Computed values

Calculations on HCOOH(ads) → HCOO(ads) + H(ads) on MeCp-covered Rh(111) (1.9 MeCp/nm²) (periodic surface cell of 1.57 square nanometres) with optB88-vdW//rev-vdW-DF2 (remark: the same calculation in rev-vdW-DF2 missed its lab check on clean surfaces' barriers; the clean surface's cell may differ in width) yield a transition-state energy relative to that on the clean surface, both referenced to the gas phase of -0.14 eV.
With r²SCAN+rVV10//rev-vdW-DF2, we obtain for the reaction Sc(Me-amd)3* → Sc(CH3NC(CH3)NCH2)(Me-amd)2* + H* on Al/Sc-terminated Al3Sc(111) precovered with 6.9 CH3 per nm² (2.03 nm² cell, Me-amd: N,N'-dimethylacetamidinate) (remark: the same calculation in rev-vdW-DF2 missed its lab check on clean surfaces' barriers; it binds differently on the clean surface) a transition-state energy relative to that on the clean surface, both referenced to the gas phase of 2.40 eV.
Calculations on the elementary reaction TiCl4* → TiCl3* + Cl* on the Si-terminated (111) surface of C54-phase TiSi2 at a preadsorbed I coverage of 5.9 nm⁻² (periodic surface cell of 1.36 square nanometres) with r²SCAN+rVV10//rev-vdW-DF2 (remark: the same calculation in rev-vdW-DF2 missed its lab check on clean surfaces' barriers; the layer has a lower arrangement that the search missed; only an estimate, as no saddle converged; it binds differently on the clean surface) yield a transition-state energy relative to that on the clean surface, both referenced to the gas phase of 0.62 eV.
Calculations on the reaction AlCl3* → AlCl2* + Cl* on Al-terminated Al3Ti(110) precovered with 8.6 Br per nm² (1.4 nm² cell) with r²SCAN+rVV10//rev-vdW-DF2 (remark: the same calculation in rev-vdW-DF2 missed its lab check on clean surfaces' barriers; the layer has a lower arrangement that the search missed; the surface itself rearranges; the layer rearranges into a higher form than its reference, and a lower one may exist; may include a further rebuilding of the surface; only an estimate, as no saddle converged; it binds differently on the clean surface) yield a transition-state energy relative to that on the clean surface, both referenced to the gas phase of 2.32 eV.
Calculations on the reaction Ru(C2H5)Cp(CO)2* → Ru(cyclo[CCHCHCHCH])(C2H5)(CO)2* + H* on Ru(10-15) precovered with 11.8 H per nm² (periodic surface cell of 1.69 square nanometres) with RPBE//rev-vdW-DF2 (remark: only an estimate, as no saddle converged; it binds differently on the clean surface) yield a transition-state energy relative to that on the clean surface, both referenced to the gas phase of 1.70 eV.
With RPBE//rev-vdW-DF2, we obtain for SiH3N(CH3)2(ads) → SiH2N(CH3)2(ads) + H(ads) on Me-amd-precovered (1.9 nm⁻²) Ni/Si-terminated NiSi(111) (1.54 nm² cell, Me-amd: N,N'-dimethylacetamidinate) (remark: the layer rearranges into a higher form than its reference, and a lower one may exist; the search may have missed a lower arrangement of the layer; it binds differently on the clean surface; the clean surface's cell may differ in width; the clean surface's value is doubtful) a transition-state energy relative to that on the clean surface, both referenced to the gas phase of 0.72 eV.
Calculations on the reaction AlH3(N(CH3)3)* → AlH3* + N(CH3)3* on Al/Ni-terminated NiAl(110) precovered with 1.2 iPr-amd per nm² (1.64 nm² cell, iPr-amd: N,N'-diisopropylacetamidinate) with rev-vdW-DF2 (remark: this method missed its lab check on clean surfaces' barriers; only an estimate, as no saddle converged; the clean surface's cell may differ in width; the clean surface's value is doubtful) yield a transition-state energy relative to that on the clean surface, both referenced to the gas phase of 0.30 eV.
With rev-vdW-DF2, we obtain for the reaction TaF5* → TaF4* + F* on Al-terminated Al3Ta(110) precovered with 3.6 CH3CH(CH2)CH3 per nm² (periodic surface cell of 1.4 square nanometres) (remark: this method missed its lab check on clean surfaces' barriers; the layer rearranges into a higher form than its reference, and a lower one may exist) a transition-state energy relative to that on the clean surface, both referenced to the gas phase of 1.03 eV.
Calculations on the reaction TiI4* → TiI3* + I* on Al-terminated γ-TiAl(110) precovered with 3.7 CH3CH(CH2)CH3 per nm² (periodic surface cell of 1.37 square nanometres) with rev-vdW-DF2 (remark: this method missed its lab check on clean surfaces' barriers; the surface itself rearranges; the layer rearranges into a higher form than its reference, and a lower one may exist; may include a further rebuilding of the surface; it binds differently on the clean surface; DFT didn't follow the whole path; the clean surface's value is doubtful) yield a transition-state energy relative to that on the clean surface, both referenced to the gas phase of 1.46 eV.
With rev-vdW-DF2, we obtain for the reaction SiH3CH3* → CH3* + SiH3* on Si-terminated CoSi2(111) precovered with 3.4 (EtCp) per nm² (periodic surface cell of 1.49 square nanometres) (remark: this method missed its lab check on clean surfaces' barriers; the layer has a lower arrangement that the search missed; only an estimate, as no saddle converged; the clean surface's cell may differ in width) a transition-state energy relative to that on the clean surface, both referenced to the gas phase of 1.51 eV.
With RPBE//rev-vdW-DF2, we obtain for CH3CH2I(a) → CH2CH2I(a) + H(a) on Ir(111) precovered with 1.9 hexafluoroacetylacetonato ligands/nm² (1.61 nm² cell, hfac: hexafluoroacetylacetonate) (remark: the clean surface's cell may differ in width) a transition-state energy relative to that on the clean surface, both referenced to the gas phase of 1.13 eV.
Calculations on CH3CH(CH3)OH* dissociation to CH3CH(CH2)OH* + H* on (CH3)3CN/Mo(110) with 2.9 (CH3)3CN species/nm² (periodic surface cell of 1.75 square nanometres) with rev-vdW-DF2 (remark: this method missed its lab check on clean surfaces' barriers; the clean surface's cell may differ in width) yield a transition-state energy relative to that on the clean surface, both referenced to the gas phase of 0.65 eV.
With optB88-vdW//rev-vdW-DF2, we obtain for bond scission in Si2Cl6* yielding SiCl2SiCl3* + Cl* on Si-terminated NbSi2(10-12) after adsorption of an additional 13.7 Si atoms nm⁻² (periodic surface cell of 1.53 square nanometres) (remark: the same calculation in rev-vdW-DF2 missed its lab check on clean surfaces' barriers; the layer has a lower arrangement that the search missed; it binds differently on the clean surface) a transition-state energy relative to that on the clean surface, both referenced to the gas phase of -0.22 eV.
With r²SCAN+rVV10//rev-vdW-DF2, we obtain for the reaction Rh(CH2CHCH2)(CO)2* → Rh(CH2CHCH2)(CO)* + CO* on Si-terminated MnP-type RhSi(011) (axes b < a < c) precovered with 7.6 Cl per nm² (periodic surface cell of 1.58 square nanometres) (remark: the same calculation in rev-vdW-DF2 missed its lab check on clean surfaces' barriers; the layer rearranges into a higher form than its reference, and a lower one may exist; the clean surface's value is doubtful) a transition-state energy relative to that on the clean surface, both referenced to the gas phase of 1.28 eV.
Calculations on SiH2Cl2* → SiH2Cl* + Cl*, Co/Si-terminated CoSi(100), 0.6 iPr-dad nm⁻² precoverage (1.56 nm² cell, iPr-dad: 1,4-diisopropyl-1,4-diazabutadiene) with RPBE//rev-vdW-DF2 (remark: the barrier may be far too high, as the path may not begin at the reactant's lowest pose; the clean surface's value is doubtful; the clean surface's cell may differ in width) yield a transition-state energy relative to that on the clean surface, both referenced to the gas phase of 0.15 eV.
With r²SCAN+rVV10//rev-vdW-DF2, we obtain for the reaction Cu(Me-amd)* → Cu* + Me-amd* on Al-terminated θ-CuAl2(001) precovered with 6.2 C2H5 per nm² (1.46 nm² cell, Me-amd: N,N'-dimethylacetamidinate) (remark: the same calculation in rev-vdW-DF2 missed its lab check on clean surfaces' barriers; the layer has a lower arrangement that the search missed; the barrier may be far too high, as the path may not begin at the reactant's lowest pose; the saddle has no imaginary mode on a rigid slab; the surface itself rearranges; the clean surface was searched harder than the layer) a transition-state energy relative to that on the clean surface, both referenced to the gas phase of 1.59 eV.
With optB88-vdW//rev-vdW-DF2, we obtain for the dissociation of adsorbed SiH2Cl2 into adsorbed SiHCl2 and H on the O-covered, Si-terminated Mo3Si(110) surface (17.0 O nm⁻²) (periodic surface cell of 1.35 square nanometres) (remark: the same calculation in rev-vdW-DF2 missed its lab check on clean surfaces' barriers; the layer has a lower arrangement that the search missed; the barrier may be too high, as the path starts above the reactants' lowest state; the surface itself rearranges; counts from the reactant's rearranged layer; the top may be too high, as its layer is in a higher form than the reactant's; the search may have missed a lower arrangement of the layer; may include a further rebuilding of the surface; it binds differently on the clean surface) a transition-state energy relative to that on the clean surface, both referenced to the gas phase of 7.21 eV.
With optB88-vdW//rev-vdW-DF2, we obtain for the reaction RuCl2(CO)3* → RuCl(CO)3* + Cl* on Ru/Si-terminated CsCl-type RuSi(110) precovered with 4.1 I per nm² (0.97 nm² cell) (remark: the same calculation in rev-vdW-DF2 missed its lab check on clean surfaces' barriers; it binds differently on the clean surface) a transition-state energy relative to that on the clean surface, both referenced to the gas phase of 1.68 eV.
With RPBE//rev-vdW-DF2, we obtain for the reaction SiH4* → SiH3* + H* on Si-terminated TaSi2(10-12) precovered with 6.5 I per nm² (1.53 nm² cell) (remark: the barrier may be far too high, as the path may not begin at the reactant's lowest pose; the surface itself rearranges; the layer rearranges into a higher form than its reference, and a lower one may exist; the search may have missed a lower arrangement of the layer; getting through the layer probably has a higher barrier; it binds differently on the clean surface) a transition-state energy relative to that on the clean surface, both referenced to the gas phase of 1.99 eV.
With optB88-vdW//rev-vdW-DF2, we obtain for SiCl4* → SiCl3* + Cl* on the Ni-terminated δ-Ni2Si(100) surface (b < a < c setting) with 13.4 Si/nm² preadsorbed (periodic surface cell of 1.05 square nanometres) (remark: the same calculation in rev-vdW-DF2 missed its lab check on clean surfaces' barriers; the saddle is mainly another motion than the bond's breaking; it binds differently on the clean surface; the clean surface's value is doubtful) a transition-state energy relative to that on the clean surface, both referenced to the gas phase of 0.56 eV.
Calculations on the reaction Ru(chd)(CO)3* → Ru(chd)(CO)2* + CO* on Al-terminated RuAl(100) precovered with 14.9 Al per nm² (1.61 nm² cell, chd: 1,3-cyclohexadiene) with RPBE//rev-vdW-DF2 (remark: the saddle has no imaginary mode on a rigid slab; the layer is metastable; it binds differently on the clean surface) yield a transition-state energy relative to that on the clean surface, both referenced to the gas phase of 0.34 eV.